Computed values

At the PET-OMat-S (machine-learned potential) level, ordered AgInTe1.5Se0.5 (No. 7) shows a modulus of rigidity (Hill average) of 12.99 GPa, a polycrystalline Young's modulus (Hill) of 34.90 GPa, a highest Gamma-point phonon wavenumber of the calculated cell of 183.0 1/cm, an excess enthalpy over a mechanical mixture of Pna21 AgInSe2 and Pna21 AgInTe2 of 3.148 meV/atom, a Poisson's ratio from the Hill-averaged bulk and shear moduli of 0.343 and a longitudinal sound velocity v_l (polycrystalline) of 3.108 km/s.